alpha-Al2O3 in R-3c, interstitial Ag, in its lowest form at each charge by DFT (r2SCAN) (remark: the same atoms are lower as another defect; not checked against measurements) → relaxation volume (charge +3, Fermi level at the valence band top) 21.4 Å³, relaxation volume (charge +3, Fermi level at the conduction band bottom) 45.2 Å³
β-silicon nitride in P6₃/m, No. 176, C-Mg pair (C_N–Mg_Si), lowest-energy configuration for each charge state by DD-r2SCAN (remark: not checked against measurements) → relaxation volume (charge -1, Fermi level at the valence band top) 9.5 Å³, relaxation volume (charge -1, Fermi level at the conduction band bottom) 7.3 Å³, slope of the formation energy with tensile biaxial strain in the (001) plane (charge -1, Fermi level at the valence band top) -384 meV/%, slope of the formation energy with tensile strain under uniaxial stress along [100] (charge -1, Fermi level at the valence band top, minimum over orientations) -152 meV/%, slope of the formation energy with tensile strain under uniaxial stress along [100] (charge -1, Fermi level at the valence band top, maximum over orientations) -58 meV/%